{"formula": "CsK2Au3C6", "sg": "C2/m", "xc": "WC", "mean electron mass [electron masses]": 0.45}
{"formula": "Ba3RaF8", "sg": "Pm-3m", "xc": "HISS", "mean electron mass [electron masses]": 0.50}
{"formula": "BaH2TeO2F4", "sg": "Pmn21", "xc": "r²SCAN+D3(BJ)-ATM", "remark": "doubtful", "mean electron mass [electron masses]": 2.31}
{"formula": "KSeO4", "sg": "P-1", "xc": "r²SCAN", "mean electron mass [electron masses]": 1.62}
{"formula": "RbClF", "sg": "I4/mmm", "xc": "rSCAN", "mean electron mass [electron masses]": 1.70}
{"formula": "Tl4ZrSe4", "sg": "C2/m", "xc": "r²SCAN+rVV10", "remark": "doubtful", "mean electron mass [electron masses]": 0.60}
{"formula": "ZrSn3S7Se", "sg": "Pm", "case": "sheet, 1 layer", "xc": "HSE06+D3", "mean electron mass [electron masses]": 0.34}
{"formula": "ordered CsI1.5Br0.5", "sg": "Cm", "xc": "r²SCAN", "remark": "doubtful", "mean electron mass [electron masses]": 0.95}
{"formula": "La4Y3AlO12", "sg": "P-1", "xc": "r²SCAN", "remark": "doubtful", "mean electron mass [electron masses]": 2.68}
{"formula": "Ba2CuAu3P8", "sg": "C2", "xc": "r²SCAN", "remark": "doubtful", "mean electron mass [electron masses]": 0.30}
{"formula": "Sc2InN3", "sg": "I4/mmm", "xc": "GGA-PBEsol", "mean electron mass [electron masses]": 0.28}
{"formula": "ordered Cd0.75Hg0.25Se", "sg": "Amm2", "xc": "HSE12", "mean electron mass [electron masses]": 0.09}
{"formula": "HgSnSe", "sg": "P3m1", "xc": "TASK", "mean electron mass [electron masses]": 0.25}
{"formula": "ordered Ba0.2Sr0.8O", "sg": "C2/m", "xc": "GGA-PBEsol", "remark": "doubtful", "mean electron mass [electron masses]": 0.51}
{"formula": "KLaHfZrO6", "sg": "Cm", "xc": "r²SCAN-L", "mean electron mass [electron masses]": 0.60}
{"formula": "LiZrRhPb", "sg": "F-43m", "xc": "r²SCAN", "mean electron mass [electron masses]": 2.31}